First-principles data

formula & space group & system & functional & remark & result \\
\hline
amorphous mixed oxide of indium, gallium and zinc in the atomic proportions 2:3:1 & - & O atom (bonded to 1 In and 2 Ga; 3.81 Å from the defect) at an O vacancy (charge 0; the missing O was bonded to 1 In and 2 Ga; nearest metals Ga at 1.6 Å, In at 1.7 Å, Ga at 2.2 Å, Zn at 2.9 Å and In at 3.1 Å) & r2SCAN & not checked against measurements; a learned potential made the glass; with the core hole its sign may differ & initial-state O 1s core-level binding energy shift relative to the O average in the defect-free film -0.30 eV; initial-state contribution to the O 1s binding energy shift, referenced to the same atom with no defect present -0.15 eV \\
*N$_{2}$H$_{4}$ → *NH$_{2}$NH + *H on Ru(10-15) predosed with oxygen to 8.9 atoms nm⁻² & - & A = 1.35 nm² & harmonic transition-state theory on rev-vdW-DF2 & this method missed its lab check on clean surfaces' barriers; the layer rearranges into a higher form than its reference, and a lower one may exist; the search may have missed a lower arrangement of the layer; any barrier to entering the layer is left out & log₁₀ of the reaction probability per gas-surface collision at 300 °C, without blocking by the layer 0.0 \\
aqueous cleavage of the Si-Si bond of Si(OH)2-Si on an edge of a ten-atom cage cut from silicon and capped with H, as on a (100) face (a cluster model of silicon) by acid hydrolysis with H3O⁺ & - & direct mechanism with no adduct intermediate, 3 additional explicit waters, etchant concentration 1 mol/L & LC-ωPBE-D3(BJ)/SMD//B3LYP-D4 & this method missed its lab check; probably too high, as the hydronium must stay beside the bond & ΔG‡ at 25 °C (maximum rise in G from the reactants or any prior minimum) 135.7 kJ/mol; decadic logarithm of the Eyring–Polanyi rate per bond in s⁻¹ at 25 °C with etchant at 1 mol dm⁻³ -11.0 \\
amorphous mixed oxide of indium, gallium and zinc in the atomic proportions 1:3:6 & - & Ga atom (neighbours O at 1.85, 1.85 and 1.88 Å; nearest metal Zn at 2.69 Å; 1.83 Å from the defect) with the most spin in its sphere at an O vacancy holding one H (charge 0; as H on metal; the missing O was bonded to 1 Ga and 3 Zn; nearest metals Zn at 1.6 Å, Ga at 1.8 Å, Zn at 2.2 Å, Zn at 2.7 Å and Zn at 3.5 Å) & r2SCAN & not checked against measurements; a learned potential made the glass; this method's Ga and In couplings were 30 to 70% too small in two measured radicals; the isotropic part lacks core polarization; this form is never the stable one in HSE06 & A$_{iso}$(⁶⁹Ga) 1458 MHz; smallest-magnitude principal value of the ⁶⁹Ga hyperfine tensor 1392 MHz; principal ⁶⁹Ga HFCC (middle in magnitude) 1397 MHz; largest-magnitude ⁶⁹Ga A-tensor principal component 1585 MHz \\
orthorhombic hafnium oxide & Pca2$_{1}$, No. 29 & (Si$_\text{Hf}$–V$_\text{O}$) defect complex, charge +1, spin 1/2, on the O site with 4 Hf at a mean 2.18 Å, about C1 symmetry, nucleus: O with 4 Hf at 2.12 to 2.23 Å, 2.21 Å from the atom with the most spin & HSE06 & the electron may be partly the host's own & p-projected spin magnetization within the atom's PAW sphere 0.013 electrons \\
the reaction Ru(Me-amd)2(CO)2* → Ru(Me-amd)2(CO)* + CO* on Al-terminated RuAl(100) precovered with 2.5 CH3 per nm² & - & 1.61 nm² cell, Me-amd: N,N'-dimethylacetamidinate & harmonic transition-state theory on rev-vdW-DF2 & this method missed its lab check on clean surfaces' barriers; the barrier may be far too high, as the path may not begin at the reactant's lowest pose; the saddle has no imaginary mode on a rigid slab; any barrier to entering the layer is left out; DFT didn't follow the whole path; may be too fast, as any rise to the separated fragments isn't counted & log₁₀ of the reaction probability per gas-surface collision at 300 °C, without blocking by the layer 0.0 \\
tetragonal zinc orthostannate & P4$_{1}$22, No. 91 & point defect Gd$_\text{Sn}$ & DD-RSH-CAM & a charge may not be stable; this method missed its lab check on levels & ZPL energy for electron capture by the 0 charge state 2.88 eV; Franck–Condon relaxation energy on electron trapping by the 0 charge state 1.48 eV; average phonon energy for electron capture in charge state 0 44 meV; lower limit on the Huang–Rhys factor for electron capture by a center of charge 0 33.7; classical electron capture barrier for charge state 0 0.33 eV; peak photon energy emitted if electron capture by the 0 charge state is radiative 1.40 eV \\
cubic nickel disilicide & Fm-3m, No. 225 & solute In atoms, chemical-potential range limited by precipitation of the pure elements or by vacancies forming spontaneously, without other compounds as competing phases & r2SCAN & this method missed its lab check; this route is in doubt & equilibrium activation energy Q for diffusion via Si vacancies in the Ni-rich limit, measured from its lowest-energy site 1.20 eV; equilibrium activation energy for diffusion by the Si vacancy mechanism, relative to its most stable site (Si-rich limit) 1.36 eV \\
3C-silicon carbide & - & point defect W$_\text{Si}$, 3C polytype, charge +1, spin 1/2, about D2d symmetry, nucleus: Si with 4 C at 1.87 to 1.90 Å, 3.13 Å from the atom with the most spin, mean of 8 alike & HSE06 & - & Voronoi atomic spin population ρ 0.017 electrons; integrated s spin density inside the atomic PAW sphere 0.004 electrons; p-projected spin magnetization within the atom's PAW sphere 0.008 electrons; integrated d spin density inside the atomic PAW sphere 0.001 electrons \\
hexagonal tantalum nitride & P-62m, No. 189 & point defect Fe$_\text{Ta}$, lowest of the nonequivalent sites, elemental-reference or zero-vacancy-energy bounds for the rich limits, equilibrium with other compounds disregarded & PBEsol on r2SCAN geometries & not checked against measurements; may not be converged with the cell's size & Fe impurity formation energy in the Ta-rich limit, referenced to bulk Fe 2.54 eV; Fe impurity formation energy in the N-rich limit, referenced to bulk Fe -0.15 eV \\
amorphous mixed oxide of indium, gallium and zinc in the atomic proportions 1:3:2 & - & Ga atom (bonded to 5 O at 1.87 to 2.07 Å), pristine, quenched model 8 & HSE06 on r2SCAN geometries & such values missed their lab check; a learned potential made the glass & ⁷¹Ga NMR quadrupolar coupling parameter C_Q 11.8 MHz \\
SiH$_{3}$CH$_{3}$ adsorbed on a Co/Si-terminated CoSi(100) slab already carrying 3.2 Me-amd per nm² & - & 1.56 nm² cell, Me-amd: N,N'-dimethylacetamidinate & r2SCAN+rVV10//rev-vdW-DF2 & the same calculation in rev-vdW-DF2 missed its lab check on clean surfaces; it may split as it lands; the layer has a lower arrangement that the search missed; the slab's lower magnetic state isn't used & binding energy to the surface (negative if bound) -0.79 eV \\
MoO$_{2}$Cl$_{2}$ adsorption on fluorinated bixbyite In$_{2}$O$_{3}$(111), F coverage 10.1 nm⁻² & - & intact molecule, surface coverage 0.56 nm^-2 & HSE06-D3//r2SCAN+rVV10 & not checked against measurements; one of several forms of this termination; at best metastable, as a reacted form is lower in r2SCAN+rVV10 & ΔE$_{ads}$ (negative means binding) -1.53 eV \\
β-gallium oxide & - & (In$_\text{Ga}$–Mg$_\text{Ga}$) defect complex, charge 0, spin 1/2, on the Ga site with 6 O at a mean 2.00 Å and the Ga site with 6 O at a mean 2.00 Å, about C1 symmetry, nucleus: O with 2 Ga at 1.80 to 1.82 Å and 1 Mg at 1.97 Å, 2.87 Å from the atom with the most spin & PBEsol on HSE06 geometries & - & a$_{iso}$(¹⁷O) -5.90 MHz; ¹⁷O dipolar hyperfine coupling T (A∥ = a$_{iso}$ + 2T) -14.4 MHz; ¹⁷O quadrupolar coupling constant C$_{Q}$ 4.14 MHz; Voronoi atomic spin population ρ 0.092 electrons \\
HfO$_{2}$ (polar orthorhombic Pca2₁) doped with Sc on 6.25% of the cation sublattice and charge-balanced by vacancies on 1.56% of O sites & - & Hf$_{30}$Sc$_{2}$O$_{63}$ SQS (one configuration), (001) film strained biaxially by 0%, collective polarization reversal, anions crossing the cation planes, Pbcm-mediated & r2SCAN & the same calculation in r2SCAN+rVV10 missed its lab check; real films switch at far lower fields & intrinsic coercive field for forward switching, from the steepest slope of the energy path 19.1 MV/cm; backward intrinsic coercive field (maximum-slope estimate from the switching path) 19.1 MV/cm \\
cubic gallium antimonide & F-43m, No. 216 & (111) biaxial tension, equal in-plane strains, zero out-of-plane normal stress & r2SCAN & - & smallest elastic wave modulus when biaxially strained by 16% 8.9 GPa \\
GaN(10-10) with 4.1 × 10¹⁴ HF cm⁻² adsorbed, terminated by one F on each top Ga and one H on each top N & - & removal of one surface atom as NH3(g), cell area 0.99 nm² & rev-vdW-DF2//r2SCAN+rVV10 & not checked against measurements; a rebuilt layer, which a real surface needn't reach; an upper bound & E$_{rem}$, lowest value among the sites found, any ligands sourced from the surface 3.45 eV \\
magnesium oxide & - & (Ga$_\text{Mg}$–Sc$_\text{Mg}$) defect complex, charge -1, spin 1/2, about C2v symmetry, nucleus: O with 5 Mg at 2.03 to 2.13 Å and 1 Sc at 2.20 Å, 2.2 Å from the atom with the most spin, mean of 2 alike & PBEsol on HSE06 geometries & not a gapped ground state in this method; the sign means little, as η is near 1 & ¹⁷O quadrupolar coupling constant C$_{Q}$ -0.52 MHz \\
amorphous InGaO_x (In/Ga = 2/1) & - & In atom (bonded to 5 O; 3.56 Å from the defect) at interstitial H (charge -1; as H on metal; nearest metals In at 1.8 Å, In at 2.3 Å, Ga at 2.5 Å, In at 3.2 Å and Ga at 3.5 Å) & LAK on r2SCAN geometries & such values missed their lab check, which had only other elements; a learned potential made the glass; usually not the lowest form at this charge & quadrupole coupling constant C_Q of ¹¹⁵In 362 MHz \\
aluminum nitride & - & point defect Co$_\text{Al}$, charge -2, spin 1, about C1 symmetry, nucleus: Al with 4 N at 1.88 to 1.89 Å, 5.02 Å from the atom with the most spin & HSE06 & the isotropic part lacks core polarization & isotropic ²⁷Al HFCC 2.83 MHz; b(²⁷Al) = (A$_{∥}$ − A$_{iso}$)/2 0.35 MHz \\
amorphous mixed oxide of indium, gallium and zinc in the atomic proportions 4:1:1 & - & Zn atom (bonded to 4 O; 2.89 Å from the defect) at an O vacancy holding one H (charge -1; as H on metal; the missing O was bonded to 2 In, 1 Ga and 1 Zn; nearest metals In at 1.7 Å, Ga at 1.8 Å, Zn at 2.3 Å, In at 2.5 Å and Zn at 3.8 Å) & r2SCAN & such values missed their lab check; a learned potential made the glass; metals trap two of the electrons, and in HSE06 such forms are almost never as stable as charge +1 & zinc-67 quadrupolar coupling C_Q -23.1 MHz; quadrupole asymmetry parameter η 0.69 \\
atomic H adsorbed on Rh(211) precovered with 1.7 acac per nm² & - & 1.78 nm² cell, acac: acetylacetonate & optB88-vdW//rev-vdW-DF2 & the same calculation in rev-vdW-DF2 missed its lab check on clean surfaces; the clean surface's cell may differ in width & E$_{ads}$ − E$_{ads}$(clean surface), positive if weaker -0.01 eV \\
alpha-alumina & R-3c, No. 167 & (C$_\text{Al}$–Ge$_\text{Al}$) defect complex, charge -1, spin 1/2, about C3 symmetry, nucleus: O with 3 Al at 1.84 to 1.93 Å and 1 Ge at 1.89 Å, 1.89 Å from the atom with the most spin, mean of 3 alike & r2SCAN on HSE06 geometries & this charge is never the stable one & ¹⁷O quadrupolar coupling constant C$_{Q}$ 1.88 MHz; Voronoi atomic spin population ρ 0.099 electrons \\
amorphous InZnO_x (In/Zn = 1/1) & - & In atom (bonded to 5 O at 2.04 to 2.33 Å), pristine, quenched model 7 & HSE06 on r2SCAN geometries & such values missed their lab check, which had only other elements; a learned potential made the glass & quadrupole coupling constant C_Q of ¹¹⁵In 250 MHz \\